GaSb/Ga0.875In0.125Sb heterostructure, coherently strained to (110)-oriented GaSb by HSE06 + spin-orbit coupling => conduction-band offset (second layer minus the first layer) -0.0629 eV, valence-band offset (first layer minus the second layer) -0.0602 eV, calculated bandgap of the first layer 0.593 eV, calculated bandgap of the second layer 0.470 eV
Fm-3m KI(110) on F-43m ZnSe(110) by r2SCAN+rVV10 with HSE06 band edges => valence-band offset (film minus the substrate) -1.17 eV, conduction-band offset (film minus the substrate) 1.20 eV